Computed values

an isolated slab with 6 metal-atom layers built from bulk ferroelectric Pca21 HfO2 in the (001) orientation (P ∥ c, 1×2 cell, 1 O²⁻ moved (P− face → P+ face) per 52 Å²) was studied in r2SCAN+rVV10 (remark: not checked against measurements), where its average bond distance in metal layer 1 counting from the positively polarised surface equals 2.031 Å, its average bond distance in metal layer 2 counting from the positively polarised surface equals 2.123 Å, its average bond distance in metal layer 3 counting from the positively polarised surface equals 2.138 Å, its average bond distance in metal layer 4 counting from the positively polarised surface equals 2.129 Å, its average bond distance in metal layer 5 counting from the positively polarised surface equals 2.123 Å and its average bond distance in metal layer 6 counting from the positively polarised surface equals 2.038 Å.
a freestanding (11-20)-oriented α-Al2O3 (corundum structure, R-3c) film 8 cation layers thick (Miller indices referred to a 4.8 × 4.8 × 13.0 Å cell, clean surface) was studied in r2SCAN+rVV10 (remark: not checked against measurements), where its mean cation–anion bond length in cation layer 1 (numbered from the surface, average of the two faces) equals 1.851 Å, its mean cation–anion bond length in cation layer 2 (numbered from the surface, average of the two faces) equals 1.900 Å, its mean cation–anion bond length in cation layer 3 (numbered from the surface, average of the two faces) equals 1.899 Å and its mean cation–anion bond length in cation layer 4 (numbered from the surface, average of the two faces) equals 1.899 Å.
Within r2SCAN+rVV10, a free-standing (100) film of 8 cation layers cut from anatase (I41/amd) TiO2 (2×1 cell, with 2 × (O replaced by 2 F) on each face per 72 Å² cell) (remark: not checked against measurements) is found to have a mean cation–anion bond length in cation layer 1 (numbered from the surface, average of the two faces) of 1.894 Å, a mean cation–anion bond length in cation layer 2 (numbered from the surface, average of the two faces) of 1.944 Å, a mean cation–anion bond length in cation layer 3 (numbered from the surface, average of the two faces) of 1.941 Å and a mean cation–anion bond length in cation layer 4 (numbered from the surface, average of the two faces) of 1.946 Å.
a freestanding Hf0.5Zr0.5O2 membrane with (211) faces and 4 cation layers, derived from the antipolar orthorhombic Pbca polymorph (clean slab, Hf and Zr on alternating planes, indexed to a 10.0 × 5.2 × 5.1 Å bulk cell) was studied in r2SCAN+rVV10 (remark: not checked against measurements), where its mean cation–anion bond length in cation layer 1 (numbered from the higher-vacuum-level side) equals 2.118 Å, its mean cation–anion bond length in cation layer 2 (numbered from the higher-vacuum-level side) equals 2.140 Å, its mean cation–anion bond length in cation layer 3 (numbered from the higher-vacuum-level side) equals 2.140 Å and its mean cation–anion bond length in cation layer 4 (numbered from the higher-vacuum-level side) equals 2.118 Å.